First-principles data

formula, symmetry, system, theory, remark, result
monoclinic Pd5Au, "C2/m, #12", -, r²SCAN, -, D(E) averaged from about 0.4 eV below to about 0.4 eV above E_F 1.518 states/eV per atom
cubic Ba7Ca, "Fm-3m, #225", "neutral Ba vacancy defect (next to 10 Ba and 2 Ca), 32-atom cell", r2SCAN+SOC, -, D(E) averaged from about 0.4 eV below to about 0.4 eV above E_F 1.699 states/eV per atom
rhombohedral Pt3Ag4, "R3, #146", "Mg dopant on an Ag site (site 1 of 2), 1 in 16", HSE, -, substitutional energy -1.8 eV
tetragonal NaBTiO4, "I-4, #82", -, MACE-MPA-0 (machine-learned potential), -, volume per atom 13 Å³/atom
orthorhombic KAuSe, "Cmcm, #63", "(010) surface, 12.2 Å film", r²SCAN, -, electron affinity χ 2.2 eV
cubic K2NiF6, "Fm-3m, #225", -, v2-sregTM, -, theoretical band-gap energy 2.3 eV
Cd10SSe5Te4, P1, "neutral Cu interstitial, 40-atom cell, from the pure elements", optB88-vdW, doubtful: it includes the strain energy of another functional's geometry, E_form 1.8 eV
trigonal LuCuIn, "P31m, #157", "Zr dopant on a Lu site, 1 in 9", GGA-PBEsol, -, substitutional energy 0.4 eV
ThSi2-type YSi2, "I4_1/amd, #141", "Sc dopant on an Y site, 1 in 10", SevenNet-0 (machine-learned potential), -, substitutional energy 0.5 eV
Ru4RhAl5, P4/m, "(101) surface, 10.8 Å film", r²SCAN, -, work function 4.3 eV
Ni5Ge, -, "film with its surfaces parallel to the (100) planes, about 11 Å thick", HISS, -, magnetic moment 0.6 μB/atom
NiBi3, Pnma, "(010) surface, 10.2 Å film", HISS, -, D(E) averaged from about 0.2 eV below to about 0.2 eV above E_F 0.242 states/eV per atom